Calculated properties

Q: What does r2SCAN meta-GGA give for CuHfAs2 in R-3m?
A: The lowest optical phonon frequency at Γ (imaginary shown as negative) is 14.60 cm^-1.

Task: estimate the r2SCAN meta-GGA result for CsCdCuSe2 in Cmme.
Answer: atomic volume 30.0 Å3/atom

Task: estimate the HSE06 hybrid DFT result for Ti2NbSn in P4/mmm (remark: doubtful: it includes the strain energy of another functional's geometry).
Answer: ΔEf -0.32 eV/atom

Task: estimate the DSH result for Cs4SnPbSb4 in I222.
Answer: theoretical energy gap 1.25 eV

Task: estimate the r²SCAN+rVV10 result for Hf2NbSe2Te4 in P3m1.
Answer: DOS within ~0.2 eV of EF 0.373 states/eV per atom

Q: What does DFT (PBEsol) give for TiSi4C5 in I-4 (+3.6% (001) biaxial strain, out-of-plane dimension fixed) (remark: without LO-TO splitting)?
A: The highest-frequency Γ mode without LO–TO splitting is 736 cm^-1.

Task: estimate the DFT (PBEsol) result for KBaTi2O6 in Fm-3m.
Answer: atomic volume 12.3 Å3/atom

Q: What does r2SCAN meta-GGA give for ScGaAl2N4 in P3m1 (under uniaxial strain of +0.5% in the [0001] direction)?
A: The elastic strain energy is 0.241 meV per atom and the uniaxial normal stress (compression negative) is 1.339 GPa.

Q: What does r2SCAN meta-GGA give for CdGe2Sn3Se6 in C2/m (remark: doubtful: the cell and its end members may not have kept one structure)?
A: The excess enthalpy over a mechanical mixture of P4/mmm CdSnSe2 and P4/mmm GeSnSe2 is 3.806 meV per atom.

Q: What does r2SCAN meta-GGA give for Mg2Cd3SSe4 in R3m (remark: without LO-TO splitting)?
A: The highest-frequency Γ mode without LO–TO splitting is 329 cm^-1.

Task: estimate the AM05 result for CdNi2AuN in P4/mmm.
Answer: DOS within ~0.2 eV of EF 0.766 states/eV per atom

Task: estimate the DFT (PBEsol) result for HfNbC2 in P-6m2.
Answer: ΔEf -0.56 eV/atom

Task: estimate the HSE06 hybrid DFT result for Zn2HgAsI3 in Pm (ε_biax = +2.4% in the (010) plane).
Answer: theoretical energy gap 1.55 eV

Task: estimate the DFT (PBEsol) result for CaAgI5Br in P1.
Answer: theoretical energy gap 0.00 eV

Task: estimate the revTPSS result for In5AlP6 in P-4m2.
Answer: hole effective mass (harmonic mean over directions) 0.184 m_e

Q: What does PET-OMat-S (machine-learned potential) give for ZrPd2Au in I4/mmm?
A: The atomic volume is 17.0 Å3/atom.

Task: estimate the r2SCAN meta-GGA result for MgHg3ZnTe5 in R3m (-1.2% uniaxial strain along [11-20]).
Answer: mean ε_trans 0.393 %

Task: estimate the DFT-LDA result for AsSeCl in P3m1 (at 3 GPa).
Answer: lowest optical phonon frequency at Γ (imaginary shown as negative) 132.1 cm^-1

Q: What does PBEsol+DMFT give for RuZn3 in Pmmm?
A: The maximum dynamically screened moment of a d shell in the paramagnetic state is 0.318 μ_B, the maximum instantaneous local moment of a d shell is 1.424 μ_B and the QP mass enhancement is 1.345.

Q: What does r2SCAN meta-GGA give for Ti6InBi in Pm-3?
A: The DOS within ~0.2 eV of EF is 1.590 states/eV per atom, the G_VRH is 28.10 GPa, the Young's modulus (Voigt–Reuss–Hill average) is 77.98 GPa, the C11 is 208.2 GPa, the C12 is 69.12 GPa and the C44 is 13.70 GPa.

Q: What does WC give for Li6SbAs in P4/nmm (2 + 2 superlattice) (remark: doubtful)?
A: The average electron effective mass is 0.38 m_e.

Q: What does TM give for Zr2MoPt in Fm-3m?
A: The ΔEf is -0.53 eV/atom.

Q: What does PET-MAD-S 1.6 (machine-learned potential) give for KNaCd2Bi2 in P4mm (on the lattice of KNaMg2Bi2)?
A: The lowest optical phonon frequency at Γ (imaginary shown as negative) is 31.15 cm^-1.

Task: estimate the vdW-DF-cx result for MoNi2Zn in P4/mmm.
Answer: lowest optical phonon frequency at Γ (imaginary shown as negative) 154.1 cm^-1